DFT results

kagome CoSn
functional: r2SCAN
bulk modulus B0: 144 GPa

ScIr₃B (scandium iridium boride) in #221
functional: r2SCAN
bulk modulus B0: 257 GPa

InAlO₃ (indium aluminum oxide) in #160
functional: r2SCAN
bulk modulus B0: 207 GPa

KNiBO₃ in #198
functional: r2SCAN+U
bulk modulus B0: 68 GPa